Calculated properties

r2SCAN run on α-quartz germanium dioxide in P3_121, trigonal, F_{O}–Si_{Ge}, charge +1, C1 symmetry, local vibrational mode: the 3rd highest of 9 (remark: may lie within the host's longitudinal optical band) finished: fraction of the mode's kinetic energy on an O atom 1.62 Å from the defect's Si (largest fraction among 3 such atoms) = 0.40, kinetic energy distribution (KED) fraction for the 2nd most contributing of 3 O atoms located 1.62 Å from the defect Si = 0.23, KE(O)/KE(mode) for O at 1.62 Å from defect Si (3rd highest ratio of 3 such atoms) = 0.17, fraction of the mode's kinetic energy localized on the defect's Si atom = 0.12
r2SCAN run on bixbyite indium oxide in Ia-3, cubic, Mo_{In}–Si_{In}, charge +2, C1 symmetry, local vibrational mode: the highest of 4 found about its light atoms, mainly a stretch of O-Si finished: modal KE fraction (O neighbour, 1.68 Å from defect Si) = 0.60, fraction of the mode's kinetic energy localized on the defect's Si atom = 0.32, angular deviation from ⟨111⟩ of the motion of the silicon atom in the defect = 16 degrees